Calculated properties

r²SCAN predicts that Sr2CaAlO4F [Fmmm, orthorhombic] (300 K) has a cubic-to-harmonic force ratio in percent at classical thermal displacements of 15, a percent of heat-carrying phonon scattering due to four-phonon processes of 18 and an off-diagonal contribution to lattice thermal conductivity in percent of 26.
r²SCAN predicts that copper oxide (CuO) [P4_2/mmc, tetragonal] (600 K) has a cubic-to-harmonic force ratio in percent at classical thermal displacements of 25, a percent of heat-carrying phonon scattering due to four-phonon processes of 21 and an off-diagonal contribution to lattice thermal conductivity in percent of 2.
r2SCAN+U gives YMnTeO6 [C2/c, monoclinic] (300 K) a cubic-to-harmonic force ratio in percent at classical thermal displacements of 14, a percent of heat-carrying phonon scattering due to four-phonon processes of 3 and an off-diagonal contribution to lattice thermal conductivity in percent of 5.
r²SCAN predicts that gadolinium aluminum oxide (Gd3AlO6) [Cmc2_1, orthorhombic] (300 K) has a cubic-to-harmonic force ratio in percent at classical thermal displacements of 15, a percent of heat-carrying phonon scattering due to four-phonon processes of 6 and an off-diagonal contribution to lattice thermal conductivity in percent of 8.
r2SCAN+U+rVV10 gives manganese tin oxide (Mn5SnO12) [C2/m, monoclinic] (600 K) a cubic-to-harmonic force ratio in percent at classical thermal displacements of 19 and a percent of heat-carrying phonon scattering due to four-phonon processes of 9.
r²SCAN predicts that L10 NiPt [P4/mmm, tetragonal] (300 K) has a cubic-to-harmonic force ratio in percent at classical thermal displacements of 17, a percent of heat-carrying phonon scattering due to four-phonon processes of 8 and an off-diagonal contribution to lattice thermal conductivity in percent of 1.
r2SCAN+rVV10 gives W2Te3Se [Pm, monoclinic] (300 K) a cubic-to-harmonic force ratio in percent at classical thermal displacements of 14, a percent of heat-carrying phonon scattering due to four-phonon processes of 2 and an off-diagonal contribution to lattice thermal conductivity in percent of 1.
r²SCAN predicts that Pr2Ta2O7Cl2 [C2/m, monoclinic] (600 K) has a cubic-to-harmonic force ratio in percent at classical thermal displacements of 19, a percent of heat-carrying phonon scattering due to four-phonon processes of 10 and an off-diagonal contribution to lattice thermal conductivity in percent of 15.
r²SCAN gives AlB2-type CrB2 (600 K) a cubic-to-harmonic force ratio in percent at classical thermal displacements of 19, a percent of heat-carrying phonon scattering due to four-phonon processes of 11 and an off-diagonal contribution to lattice thermal conductivity in percent of 0.00.
r²SCAN predicts that zinc platinum fluoride (ZnPtF6) [P-31c, trigonal] (300 K) has a cubic-to-harmonic force ratio in percent at classical thermal displacements of 17, a percent of heat-carrying phonon scattering due to four-phonon processes of 8 and an off-diagonal contribution to lattice thermal conductivity in percent of 8.
r²SCAN predicts that AgCuPtO4 [C2/m] (at 600 K) has a cubic-to-harmonic force ratio in percent at classical thermal displacements of 22, a percent of heat-carrying phonon scattering due to four-phonon processes of 11 and an off-diagonal contribution to lattice thermal conductivity in percent of 14.
r²SCAN predicts that silver chromium sulfide (AgCr2S4) [Fd-3m, cubic] (300 K) has a cubic-to-harmonic force ratio in percent at classical thermal displacements of 20, a percent of heat-carrying phonon scattering due to four-phonon processes of 8 and an off-diagonal contribution to lattice thermal conductivity in percent of 4.
r²SCAN gives barium vanadium sulfide (BaVS3) [Cc, monoclinic] (600 K) a cubic-to-harmonic force ratio in percent at classical thermal displacements of 26, a percent of heat-carrying phonon scattering due to four-phonon processes of 18 and an off-diagonal contribution to lattice thermal conductivity in percent of 28.
r²SCAN predicts that Ca2SiO4 [P2_1/c, monoclinic] (300 K) has a cubic-to-harmonic force ratio in percent at classical thermal displacements of 15, a percent of heat-carrying phonon scattering due to four-phonon processes of 6 and an off-diagonal contribution to lattice thermal conductivity in percent of 13.
r²SCAN predicts that scandium gallium nitride (ScGa7N8) [Cm, monoclinic] (300 K) has a cubic-to-harmonic force ratio in percent at classical thermal displacements of 14 and a percent of heat-carrying phonon scattering due to four-phonon processes of 3.
r2SCAN+U gives LiNbO3-type FeScO3 [R3c, rhombohedral] (300 K) a cubic-to-harmonic force ratio in percent at classical thermal displacements of 15, a percent of heat-carrying phonon scattering due to four-phonon processes of 5 and an off-diagonal contribution to lattice thermal conductivity in percent of 4.
r2SCAN+rVV10 gives BaMgS2 [Pmmn] (at 300 K) a cubic-to-harmonic force ratio in percent at classical thermal displacements of 19, a percent of heat-carrying phonon scattering due to four-phonon processes of 8 and an off-diagonal contribution to lattice thermal conductivity in percent of 5.
r2SCAN+U gives Ni2NbBO6 [Pnma, orthorhombic] (600 K) a cubic-to-harmonic force ratio in percent at classical thermal displacements of 19, a percent of heat-carrying phonon scattering due to four-phonon processes of 7 and an off-diagonal contribution to lattice thermal conductivity in percent of 15.
r2SCAN+U gives CoSbAsO6 [P-31c, trigonal] (600 K) a cubic-to-harmonic force ratio in percent at classical thermal displacements of 16, a percent of heat-carrying phonon scattering due to four-phonon processes of 9 and an off-diagonal contribution to lattice thermal conductivity in percent of 8.
r²SCAN gives SiP2O7 [P2_1/c, monoclinic] (300 K) a cubic-to-harmonic force ratio in percent at classical thermal displacements of 11, a percent of heat-carrying phonon scattering due to four-phonon processes of 4 and an off-diagonal contribution to lattice thermal conductivity in percent of 2.
r²SCAN predicts that Na5Co2S4Br [I4mm, tetragonal] (300 K) has a cubic-to-harmonic force ratio in percent at classical thermal displacements of 26, a percent of heat-carrying phonon scattering due to four-phonon processes of 13 and an off-diagonal contribution to lattice thermal conductivity in percent of 15.
r²SCAN predicts that Cu2ZnSiTeSe3 [Cm] (at 300 K) has a cubic-to-harmonic force ratio in percent at classical thermal displacements of 21, a percent of heat-carrying phonon scattering due to four-phonon processes of 11 and an off-diagonal contribution to lattice thermal conductivity in percent of 2.
r²SCAN predicts that Sr3(BO3)As [P63/mmc] (at 600 K) has a cubic-to-harmonic force ratio in percent at classical thermal displacements of 20, a percent of heat-carrying phonon scattering due to four-phonon processes of 14 and an off-diagonal contribution to lattice thermal conductivity in percent of 15.
r²SCAN gives erbium chromium sulfide (Er3CrS6) [Pnnm, orthorhombic] (600 K) a cubic-to-harmonic force ratio in percent at classical thermal displacements of 21, a percent of heat-carrying phonon scattering due to four-phonon processes of 11 and an off-diagonal contribution to lattice thermal conductivity in percent of 22.
r2SCAN+rVV10 predicts that the Ba-Sr-Mg-Bi compound BaSrMgBi2 [Cmc2_1, orthorhombic] (600 K) has a cubic-to-harmonic force ratio in percent at classical thermal displacements of 27, a percent of heat-carrying phonon scattering due to four-phonon processes of 19 and an off-diagonal contribution to lattice thermal conductivity in percent of 12.
r2SCAN+U+rVV10 predicts that γ-FeO(OH) [Cmc21] (at 300 K) has a cubic-to-harmonic force ratio in percent at classical thermal displacements of 19, a percent of heat-carrying phonon scattering due to four-phonon processes of 7 and an off-diagonal contribution to lattice thermal conductivity in percent of 1.
r²SCAN gives barium iridium oxide (Ba3Ir2O9) [R-3c, rhombohedral] (600 K) a cubic-to-harmonic force ratio in percent at classical thermal displacements of 24, a percent of heat-carrying phonon scattering due to four-phonon processes of 18 and an off-diagonal contribution to lattice thermal conductivity in percent of 26.
r²SCAN predicts that CuSc2B4O10 [P2_1/c, monoclinic] (300 K) has a cubic-to-harmonic force ratio in percent at classical thermal displacements of 11, a percent of heat-carrying phonon scattering due to four-phonon processes of 4 and an off-diagonal contribution to lattice thermal conductivity in percent of 9.
r²SCAN predicts that SrLaCuGaO5 [Cm, monoclinic] (300 K) has a cubic-to-harmonic force ratio in percent at classical thermal displacements of 19, a percent of heat-carrying phonon scattering due to four-phonon processes of 11 and an off-diagonal contribution to lattice thermal conductivity in percent of 23.
r²SCAN predicts that calcium magnesium tungsten nitride (CaMg2WN4) [Pmn2_1, orthorhombic] (300 K) has a cubic-to-harmonic force ratio in percent at classical thermal displacements of 15, a percent of heat-carrying phonon scattering due to four-phonon processes of 3 and an off-diagonal contribution to lattice thermal conductivity in percent of 1.
r2SCAN+rVV10 gives GeO [Pmn2_1, orthorhombic] (300 K) a cubic-to-harmonic force ratio in percent at classical thermal displacements of 17, a percent of heat-carrying phonon scattering due to four-phonon processes of 14 and an off-diagonal contribution to lattice thermal conductivity in percent of 1.
r²SCAN gives orthorhombic Fe3B (300 K) a cubic-to-harmonic force ratio in percent at classical thermal displacements of 14, a percent of heat-carrying phonon scattering due to four-phonon processes of 7 and an off-diagonal contribution to lattice thermal conductivity in percent of 2.